Simulation summary

SrMoMnP2 (space group I-4m2) by r2SCAN => plasma energy ħω_p 3.10 eV, Fermi-surface rms average of vF 3.80 ×10⁵ m/s, ρ·λ 20.4 ×10⁻¹⁶ Ω m², lowest plasma frequency ωp 1.96 eV, highest plasma frequency ωp in any direction 3.54 eV, resistivity scaling figure of merit ρλ for the best axis 16.3 ×10⁻¹⁶ Ω m²
Ca8BiAs5 (space group I-4) by r2SCAN+rVV10 => plasma energy ħω_p 1.86 eV, Fermi-surface rms average of vF 2.24 ×10⁵ m/s, ρ·λ 36.9 ×10⁻¹⁶ Ω m², lowest plasma frequency ωp 1.78 eV, highest plasma frequency ωp in any direction 1.90 eV, resistivity scaling figure of merit ρλ for the best axis 35.3 ×10⁻¹⁶ Ω m²
SrY6OsBr12 (space group R-3) by r2SCAN+rVV10 => plasma energy ħω_p 0.70 eV, Fermi-surface rms average of vF 1.82 ×10⁵ m/s, ρ·λ 189 ×10⁻¹⁶ Ω m², lowest plasma frequency ωp 0.49 eV, highest plasma frequency ωp in any direction 0.78 eV, resistivity scaling figure of merit ρλ for the best axis 153 ×10⁻¹⁶ Ω m²
TiTa2W8 (space group C2/m) by r2SCAN => plasma energy ħω_p 5.86 eV, Fermi-surface rms average of vF 6.67 ×10⁵ m/s, ρ·λ 10.2 ×10⁻¹⁶ Ω m², lowest plasma frequency ωp 5.29 eV, highest plasma frequency ωp in any direction 6.41 eV, resistivity scaling figure of merit ρλ for the best axis 8.55 ×10⁻¹⁶ Ω m²
Sc4Ir3Ag (space group R-3m) by r2SCAN => plasma energy ħω_p 4.55 eV, Fermi-surface rms average of vF 5.07 ×10⁵ m/s, ρ·λ 12.6 ×10⁻¹⁶ Ω m², lowest plasma frequency ωp 4.53 eV, highest plasma frequency ωp in any direction 4.59 eV, resistivity scaling figure of merit ρλ for the best axis 12.5 ×10⁻¹⁶ Ω m²
YPd3AuB (space group P6/mmm) by r2SCAN => plasma energy ħω_p 4.51 eV, Fermi-surface rms average of vF 5.96 ×10⁵ m/s, ρ·λ 15.6 ×10⁻¹⁶ Ω m², lowest plasma frequency ωp 3.90 eV, highest plasma frequency ωp in any direction 5.54 eV, resistivity scaling figure of merit ρλ for the best axis 12.3 ×10⁻¹⁶ Ω m²
Ag2TeO4 (space group Fddd) by r2SCAN => plasma energy ħω_p 0.42 eV, Fermi-surface rms average of vF 1.78 ×10⁵ m/s, ρ·λ 749 ×10⁻¹⁶ Ω m², lowest plasma frequency ωp 0.35 eV, highest plasma frequency ωp in any direction 0.49 eV, resistivity scaling figure of merit ρλ for the best axis 474 ×10⁻¹⁶ Ω m²
ZrAuZn (space group P6_3/mmc) by r2SCAN => plasma energy ħω_p 5.23 eV, Fermi-surface rms average of vF 6.37 ×10⁵ m/s, ρ·λ 11.8 ×10⁻¹⁶ Ω m², lowest plasma frequency ωp 3.45 eV, highest plasma frequency ωp in any direction 7.62 eV, resistivity scaling figure of merit ρλ for the best axis 5.81 ×10⁻¹⁶ Ω m²
Sr3InGe3 (space group C2/m) by r2SCAN => plasma energy ħω_p 1.10 eV, Fermi-surface rms average of vF 2.80 ×10⁵ m/s, ρ·λ 130 ×10⁻¹⁶ Ω m², lowest plasma frequency ωp 0.90 eV, highest plasma frequency ωp in any direction 1.39 eV, resistivity scaling figure of merit ρλ for the best axis 92.8 ×10⁻¹⁶ Ω m²
La3As2S (space group Immm) by r2SCAN+rVV10 => plasma energy ħω_p 3.63 eV, Fermi-surface rms average of vF 6.86 ×10⁵ m/s, ρ·λ 26.1 ×10⁻¹⁶ Ω m², lowest plasma frequency ωp 3.35 eV, highest plasma frequency ωp in any direction 3.77 eV, resistivity scaling figure of merit ρλ for the best axis 24.4 ×10⁻¹⁶ Ω m²
Y3Zr3CuTe2 (space group P-62m) by r2SCAN => plasma energy ħω_p 2.27 eV, Fermi-surface rms average of vF 2.54 ×10⁵ m/s, ρ·λ 25.7 ×10⁻¹⁶ Ω m², lowest plasma frequency ωp 1.66 eV, highest plasma frequency ωp in any direction 3.15 eV, resistivity scaling figure of merit ρλ for the best axis 13.4 ×10⁻¹⁶ Ω m²
YNiB4 (space group I4/mmm) by r2SCAN => plasma energy ħω_p 2.72 eV, Fermi-surface rms average of vF 3.17 ×10⁵ m/s, ρ·λ 23.1 ×10⁻¹⁶ Ω m², lowest plasma frequency ωp 2.69 eV, highest plasma frequency ωp in any direction 2.78 eV, resistivity scaling figure of merit ρλ for the best axis 21.8 ×10⁻¹⁶ Ω m²
MoCoP2 (space group Pnma) by r2SCAN => plasma energy ħω_p 2.80 eV, Fermi-surface rms average of vF 3.90 ×10⁵ m/s, ρ·λ 26.9 ×10⁻¹⁶ Ω m², lowest plasma frequency ωp 2.30 eV, highest plasma frequency ωp in any direction 3.47 eV, resistivity scaling figure of merit ρλ for the best axis 18.8 ×10⁻¹⁶ Ω m²
Sr5Ag2Ga2 (space group Cmce) by r2SCAN => plasma energy ħω_p 1.84 eV, Fermi-surface rms average of vF 2.28 ×10⁵ m/s, ρ·λ 36.4 ×10⁻¹⁶ Ω m², lowest plasma frequency ωp 1.65 eV, highest plasma frequency ωp in any direction 2.04 eV, resistivity scaling figure of merit ρλ for the best axis 29.5 ×10⁻¹⁶ Ω m²
CaYZn2 (space group Fm-3m) by r2SCAN => plasma energy ħω_p 5.03 eV, Fermi-surface rms average of vF 6.01 ×10⁵ m/s, ρ·λ 12.3 ×10⁻¹⁶ Ω m²
AgZnGa2 (space group C2/c) by r2SCAN => plasma energy ħω_p 6.84 eV, Fermi-surface rms average of vF 10.7 ×10⁵ m/s, ρ·λ 12.1 ×10⁻¹⁶ Ω m², lowest plasma frequency ωp 6.11 eV, highest plasma frequency ωp in any direction 7.51 eV, resistivity scaling figure of merit ρλ for the best axis 10.8 ×10⁻¹⁶ Ω m²
La2Ni2Sn3 (space group Cmcm) by r2SCAN => plasma energy ħω_p 2.05 eV, Fermi-surface rms average of vF 2.86 ×10⁵ m/s, ρ·λ 36.6 ×10⁻¹⁶ Ω m², lowest plasma frequency ωp 1.74 eV, highest plasma frequency ωp in any direction 2.28 eV, resistivity scaling figure of merit ρλ for the best axis 29.6 ×10⁻¹⁶ Ω m²
Ba3Cu2Sn7 (space group Cmmm) by r2SCAN => plasma energy ħω_p 3.40 eV, Fermi-surface rms average of vF 5.52 ×10⁵ m/s, ρ·λ 25.5 ×10⁻¹⁶ Ω m², lowest plasma frequency ωp 2.36 eV, highest plasma frequency ωp in any direction 3.97 eV, resistivity scaling figure of merit ρλ for the best axis 19.7 ×10⁻¹⁶ Ω m²
Ca3Ru (space group Cmcm) by r2SCAN+rVV10 => plasma energy ħω_p 3.20 eV, Fermi-surface rms average of vF 4.51 ×10⁵ m/s, ρ·λ 22.7 ×10⁻¹⁶ Ω m², lowest plasma frequency ωp 2.63 eV, highest plasma frequency ωp in any direction 3.85 eV, resistivity scaling figure of merit ρλ for the best axis 15.6 ×10⁻¹⁶ Ω m²
Sr2Pd3CuSb4 (space group P-4m2) by r2SCAN => plasma energy ħω_p 4.19 eV, Fermi-surface rms average of vF 6.41 ×10⁵ m/s, ρ·λ 18.8 ×10⁻¹⁶ Ω m², lowest plasma frequency ωp 3.44 eV, highest plasma frequency ωp in any direction 4.52 eV, resistivity scaling figure of merit ρλ for the best axis 16.2 ×10⁻¹⁶ Ω m²
TaVMo2 (space group P4/mmm) by r2SCAN => plasma energy ħω_p 7.74 eV, Fermi-surface rms average of vF 7.68 ×10⁵ m/s, ρ·λ 6.78 ×10⁻¹⁶ Ω m², lowest plasma frequency ωp 7.68 eV, highest plasma frequency ωp in any direction 7.88 eV, resistivity scaling figure of merit ρλ for the best axis 6.75 ×10⁻¹⁶ Ω m²
Ca3AgAu4 (space group P4/mmm) by r2SCAN => plasma energy ħω_p 5.27 eV, Fermi-surface rms average of vF 7.80 ×10⁵ m/s, ρ·λ 14.6 ×10⁻¹⁶ Ω m², lowest plasma frequency ωp 5.21 eV, highest plasma frequency ωp in any direction 5.41 eV, resistivity scaling figure of merit ρλ for the best axis 13.6 ×10⁻¹⁶ Ω m²
CaIrZn3 (space group P4/nmm) by r2SCAN => plasma energy ħω_p 3.96 eV, Fermi-surface rms average of vF 5.29 ×10⁵ m/s, ρ·λ 17.7 ×10⁻¹⁶ Ω m², lowest plasma frequency ωp 3.94 eV, highest plasma frequency ωp in any direction 3.97 eV, resistivity scaling figure of merit ρλ for the best axis 14.4 ×10⁻¹⁶ Ω m²
LaPt4Sn (space group F-43m) by r2SCAN => plasma energy ħω_p 3.37 eV, Fermi-surface rms average of vF 3.53 ×10⁵ m/s, ρ·λ 16.4 ×10⁻¹⁶ Ω m²